DFT results

[r2SCAN with the RPA's correction] Pb4TiIr3O14 (R-3m), neutral O vacancy: V_O formation energy (RPA-corrected) = -0.02 eV
[r2SCAN with the RPA's correction] palmierite-type strontium orthovanadate, neutral oxygen vacancy: V_O formation energy (RPA-corrected) = 5.12 eV
[r2SCAN with the RPA's correction] calcium tellurate (P2/c), neutral oxygen vacancy: V_O formation energy (RPA-corrected) = 2.00 eV
[r2SCAN with the RPA's correction] fergusonite LaNbO4 (C2/c), neutral O vacancy: V_O formation energy (RPA-corrected) = 6.12 eV
[r2SCAN with the RPA's correction] lead hafnate (R3c), neutral oxygen vacancy: V_O formation energy (RPA-corrected) = 5.93 eV
[r2SCAN with the RPA's correction] Ca2WTeO8 (P2), neutral O vacancy: V_O formation energy (RPA-corrected) = 2.32 eV
[r2SCAN with the RPA's correction] ordered Hf0.5Zr0.5O2 (P21), neutral oxygen vacancy: V_O formation energy (RPA-corrected) = 6.72 eV
[r2SCAN with the RPA's correction] HfAs2O7 (C2), neutral O vacancy: V_O formation energy (RPA-corrected) = 2.76 eV
[r2SCAN with the RPA's correction] TaSbO5 (Cc), neutral O vacancy: V_O formation energy (RPA-corrected) = 2.88 eV
[r2SCAN with the RPA's correction] Zn2SiO4 (I-42d), neutral O vacancy: V_O formation energy (RPA-corrected) = 5.57 eV
[r2SCAN with the RPA's correction] zircon-type BVO, neutral oxygen vacancy: V_O formation energy (RPA-corrected) = 4.78 eV
[r2SCAN with the RPA's correction] TaO(AsO4) (Cmc21), neutral oxygen vacancy: V_O formation energy (RPA-corrected) = 2.45 eV
[r2SCAN with the RPA's correction] Li2Sc2W3TeO16 (P2), neutral oxygen vacancy: V_O formation energy (RPA-corrected) = 2.36 eV
[r2SCAN with the RPA's correction] monoclinic ZrO2 (P21/c), neutral O vacancy: V_O formation energy (RPA-corrected) = 6.59 eV
[r2SCAN with the RPA's correction] monoclinic perovskite bismuth scandate, neutral oxygen vacancy: V_O formation energy (RPA-corrected) = 4.78 eV